Computed values

According to r²SCAN+rVV10, a capacitor at V = 0 (film: wurtzite Al0.67Sc0.33N (0001), both electrodes: TiN (111) with Ti termination) (8 cation planes thick, ordered alloy with zigzag chains of the rarer cation, rock-salt TiN strained to fit the film, abrupt single-domain model, with Sc in place of all the outermost cations at its top interface, polarized away from the top interface, planes counted from the interface that the polarization points away from) (remark: not checked against measurements; the electrode is strained by up to 5.6%) has a plane-resolved DOS at E = E_F in cation plane no. 1 of 0.25 per eV per cation, a plane-resolved DOS at E = E_F in cation plane no. 2 of 0.067 per eV per cation, a plane-resolved DOS at E = E_F in cation plane no. 3 of 0.010 per eV per cation, a plane-resolved DOS at E = E_F in cation plane no. 4 of 0.0019 per eV per cation, a plane-resolved DOS at E = E_F in cation plane no. 5 of 0.00039 per eV per cation and a plane-resolved DOS at E = E_F in cation plane no. 6 of 0.0010 per eV per cation.
At the r²SCAN+rVV10 level, a polar Pca2_1 Hf0.5Zr0.5O2(001) slab between the Nb faces of two NbN(111) electrodes shorted together (8 cation planes thick, ordered alloy, rock-salt NbN strained to fit the film, abrupt single-domain model, polarization counted from cubic fluorite, polarized from bottom to top, with one O moved from the film's outermost layer into the electrode at the bottom interface, one per 79 Å², neutral cell, planes counted from the interface that the polarization points away from) (remark: not checked against measurements; an electrode reconstructed; the defect may be spread over several sites) shows a plane-resolved DOS at E = E_F in cation plane no. 1 of 0.21 per eV per cation, a plane-resolved DOS at E = E_F in cation plane no. 2 of 0.018 per eV per cation, a plane-resolved DOS at E = E_F in cation plane no. 3 of 0.0020 per eV per cation, a plane-resolved DOS at E = E_F in cation plane no. 4 of 0.00056 per eV per cation, a plane-resolved DOS at E = E_F in cation plane no. 5 of 0.0018 per eV per cation and a plane-resolved DOS at E = E_F in cation plane no. 6 of 0.019 per eV per cation.
At the r²SCAN+rVV10 level, a metal-ferroelectric-metal stack of (001)-oriented P4mm KNbO3 and Rh(001) electrodes at zero bias (film of 16 cation layers, bottom termination NbO2, top termination KO, face-centred cubic Rh electrodes matched to the film lattice, ideal abrupt interfaces, single-domain, P directed away from the bottom interface, planes numbered from the bottom interface) (remark: not checked against measurements) shows a plane-resolved DOS at E = E_F in cation plane no. 1 of 0.14 per eV per cation, a plane-resolved DOS at E = E_F in cation plane no. 2 of 0.0038 per eV per cation, a plane-resolved DOS at E = E_F in cation plane no. 3 of 0.0065 per eV per cation, a plane-resolved DOS at E = E_F in cation plane no. 4 of 0.00013 per eV per cation, a plane-resolved DOS at E = E_F in cation plane no. 5 of 0.00050 per eV per cation and a plane-resolved DOS at E = E_F in cation plane no. 6 of 6.5e-06 per eV per cation.
According to r²SCAN+rVV10, (001)-oriented m-Hf0.5Zr0.5O2 (P21/c) between two platinum (110) electrodes shorted to each other (8 cation planes thick, ordered alloy, clamped to the polar phase's lattice, twofold axis a along the polar phase's long axis, fcc Pt strained to fit the film, abrupt single-domain model, planes counted from an interface, mean of both sides) (remark: not checked against measurements; the electrode is strained by up to 5.7%; an electrode reconstructed) has a plane-resolved DOS at E = E_F in cation plane no. 1 of 0.043 per eV per cation, a plane-resolved DOS at E = E_F in cation plane no. 2 of 0.0023 per eV per cation, a plane-resolved DOS at E = E_F in cation plane no. 3 of 0.00015 per eV per cation and a plane-resolved DOS at E = E_F in cation plane no. 4 of 7.6e-06 per eV per cation.
At the r²SCAN+rVV10 level, a ferroelectric Pca2_1 Hf0.5Zr0.5O2(001) film sandwiched between W(110) electrodes under short-circuit conditions (8 cation planes thick, ordered alloy, bcc W strained to the oxide's in-plane lattice, abrupt single-domain model, P relative to fluorite (cubic), polarization up, one extra H atom between cation planes 3 and 4 from the bottom, 79 Å² per H, neutral, plane index counted from the interface the polarization points away from) (remark: not checked against measurements) shows a plane-resolved DOS at E = E_F in cation plane no. 1 of 0.12 per eV per cation, a plane-resolved DOS at E = E_F in cation plane no. 2 of 0.0074 per eV per cation, a plane-resolved DOS at E = E_F in cation plane no. 3 of 0.00041 per eV per cation, a plane-resolved DOS at E = E_F in cation plane no. 4 of 3.1e-05 per eV per cation, a plane-resolved DOS at E = E_F in cation plane no. 5 of 5.8e-05 per eV per cation and a plane-resolved DOS at E = E_F in cation plane no. 6 of 0.00064 per eV per cation.
According to r²SCAN+rVV10, a ferroelectric Pca2_1 HfO2(001) film sandwiched between Mo(110) electrodes under short-circuit conditions (8 cation planes thick, bcc Mo strained to fit the film, abrupt single-domain model, polarization counted from cubic fluorite, with 1 O removed for each outermost cation at its top interface, polarized toward the top interface, planes counted from the interface that the polarization points away from) (remark: not checked against measurements) has a plane-resolved DOS at E = E_F in cation plane no. 1 of 0.10 per eV per cation, a plane-resolved DOS at E = E_F in cation plane no. 2 of 0.0074 per eV per cation, a plane-resolved DOS at E = E_F in cation plane no. 3 of 0.00042 per eV per cation, a plane-resolved DOS at E = E_F in cation plane no. 4 of 5.7e-05 per eV per cation, a plane-resolved DOS at E = E_F in cation plane no. 5 of 0.00037 per eV per cation and a plane-resolved DOS at E = E_F in cation plane no. 6 of 0.0056 per eV per cation.